Task: estimate the rev-vdW-DF2 result for the reaction Ni(CH3C(CH2)CH3)Cl* → NiCl* + CH3C(CH2)CH3* on Al-terminated NiAl(100) (remark: the barrier may be too low, as DFT didn't follow the whole path).
Answer: TS Ni···C distance (bond cleavage) 3.56 angstrom, TS imaginary mode frequency with a frozen slab (absolute value) 115 1/cm, net Bader charge of the adsorbate at the transition state -3.49 e and ZPE difference between transition state and initial state -0.04 eV